HSE06 run on HfO2 (Pca21), F on O's site next to La on Hf's site, in its lowest form at each charge (remark: not checked against measurements) finished: change in formation energy at a hydrostatic volume change of -1.5% (charge -2, Fermi level at the valence band top) = 347 meV, change in formation energy at a hydrostatic volume change of +1.5% (charge -2, Fermi level at the valence band top) = -327 meV, change in formation energy at -2% biaxial strain in the (001) plane (charge -2, Fermi level at the valence band top) = 344 meV, change in formation energy at +2% biaxial strain in the (001) plane (charge -2, Fermi level at the valence band top) = -368 meV, change in formation energy at -1% strain under uniaxial stress along [100] (charge -2, Fermi level at the valence band top) = 46 meV, change in formation energy at +1% strain under uniaxial stress along [100] (charge -2, Fermi level at the valence band top) = -46 meV